Within vdW-DF2, MoF6 adsorbed on bare Ni(111) (coverage 1.20 per nm², intact) (remark: the same calculation in r2SCAN+rVV10 missed its lab check) is found to have an adsorption energy (negative if bound) of -1.40 eV. Within PBEsol on HSE06 geometries, a defect pair of a substitutional Al dopant and a substitutional Mg dopant (Al_C–Mg_C) in carbon in Fd-3m (charge 0, spin 1/2, about Cs symmetry, nucleus: C with 4 C at 1.51 to 1.55 Å, 1.51 Å from the atom with the most spin, mean of 2 alike) is found to have an isotropic ¹³C hyperfine coupling a of -5.60 MHz, an axial ¹³C hyperfine coupling b (A∥ = a + 2b) of 1.02 MHz and a net spin on the atom (in its Voronoi cell) of 0.004 electrons. Within r2SCAN meta-GGA, an O atom (bonded to 2 In and 1 Ga at 1.88 to 2.28 Å) in amorphous In-Ga-Zn oxide (In:Ga:Zn = 3:2:1) (defect-free, quenched sample 5) (remark: such values missed their lab check; a learned potential made the glass) is found to have a quadrupole coupling C_Q of ¹⁷O of 5.34 MHz and a field-gradient asymmetry η of 0.53. Within PBEsol on r²SCAN+rVV10 geometries, perovskite SrZrO3 with 1 Mg for Zr and 2 La for Sr in 8 formula units (lowest arrangement found, stress-free, space group P1, pseudocubic axes a ≤ b ≤ c) (remark: not checked against measurements) is found to have a mean Born effective charge of Zr along a of 5.66 e, a mean Born effective charge of Zr along b of 5.71 e, a mean Born effective charge of Zr along c of 5.67 e, a mean Born effective charge of Mg along a of 2.43 e, a mean Born effective charge of Mg along b of 2.33 e and a mean Born effective charge of Mg along c of 2.42 e. the reactant complex of the gas-phase ligand exchange AlF3 + SiCl(CH3)3 → AlClF2 + SiF(CH3)3 (singlet) was studied in PW6B95-D3(BJ)//ωB97X-D3(BJ) (remark: not checked against measurements), where its enthalpy at 298 K relative to the separated reactants equals -86.9 kJ/mol. Within r2SCAN meta-GGA, an O atom (of a hydroxyl; neighbours Ga at 1.99 Å (which has 5 O), Ga at 2.01 Å (6 O), In at 2.31 Å (6 O); H at 1.022 Å; 1.02 Å from the defect) at interstitial H (charge +1; as a hydroxyl; nearest metals Ga at 2.4 Å, Ga at 2.4 Å, Ga at 2.4 Å, In at 2.8 Å and In at 2.9 Å) in amorphous In-Ga oxide (In:Ga = 2:1) (remark: not checked against measurements; a learned potential made the glass; without the cell's charged background, about 0.2 eV higher per unit of positive charge; with the core hole its sign may differ) is found to have an initial-state O 1s binding-energy shift (relative to its element's mean in the defect-free film) of 0.76 eV and an initial-state O 1s binding-energy shift (relative to the same atom without the defect) of 1.32 eV. A Br atom (bonded to Ta of the surface; one of 2 alike) of reacted Br2 (split into 2 × Br (on Ta)) on clean cubic TaN(100) in a distorted geometry (surface coverage 0.65 nm⁻²) was studied in r²SCAN ΔSCF on r²SCAN+rVV10 geometries (remark: not checked against measurements; the thin slab distorts; the surface is metastable, as it has a lower form; the slab is probably too thin, so it may be 0.4 eV off; other products may be lower), where its core-level Br 3d5/2 binding-energy shift (relative to Br bonded to Br in gaseous Br2, after adding the adsorbate-free surface's work function) equals -5.48 eV, its initial-state part of the Br 3d5/2 shift (relative to Br bonded to Br in gaseous Br2, after adding the adsorbate-free surface's work function) equals -2.87 eV and its final-state (screening) part of the Br 3d5/2 shift (relative to Br bonded to Br in gaseous Br2, after adding the adsorbate-free surface's work function) equals -2.61 eV. Within HSE06 on r²SCAN geometries, an O atom (bonded to 2 In and 2 Zn; 2.98 Å from the defect) at interstitial H (charge -1; as H on metal; nearest metals Zn at 1.7 Å, Zn at 1.7 Å, Zn at 2.5 Å, Zn at 2.7 Å and In at 3.0 Å) in a-InGaZnO (In:Ga:Zn = 2:1:3) (remark: such values missed their lab check; a learned potential made the glass; usually not the lowest form at this charge; includes a lasting rearrangement of the glass) is found to have a quadrupole coupling C_Q of ¹⁷O of 2.50 MHz. The reaction Cl(g) + H* → HCl(g) (abstraction by a radical) at a surface Si atom on H-covered Si(111) (1.15 nm² cell) was studied in HSE06-D3(BJ)//r²SCAN+rVV10 (remark: a state is metallic, and so sensitive to the k-mesh; its electronic state is in doubt; its k-points omit Γ, so the gap may be too wide; other bonds change too), where its theoretical gap of the thin slab with its surface states (at the transition state) equals 0.28 eV. Substitutional As solute on the Ti site at the (0001) deformation fault (I2) in titanium in P63/mmc was studied in r2SCAN meta-GGA (remark: not checked against measurements; the reference site may not be converged; this method probably overstates the magnetism), where its segregation energy (on the site nearest the fault plane, negative if bound) equals -0.404 eV. Pca2₁ ZrO2 with 6.25% Na on cation sites, compensated by vacancies on 4.69% of O sites (fully relaxed Zr30Na2O61 supercell, one special quasi-random structure) was studied in DFT-LDA (remark: not checked against measurements), where its Hill bulk modulus equals 202 GPa and its Hill shear modulus equals 87 GPa. Within DFT (PBEsol), the band of the C-C stretch of CH bonded to two C and Hf (the lower in wavenumber of 2 such; one mode per cell) at the reacting site after the step O-Hf(C5H5)(NMe2)(OH)* + H2O → O-Hf(C5H5)(OH)2* + HNMe2 (earlier: HfCp(NMe2)3 binds at O-H and loses NMe2 as HNMe2, then H2O replaces the grafted group's NMe2 with OH, releasing HNMe2) on α-cristobalite SiO2(101) surface with 4.9 single silanol groups per nm² (cell covering 1.6 square nanometres) (remark: the product may have lower forms) is found to have a mean length of the stretching bonds of 1.419 Å.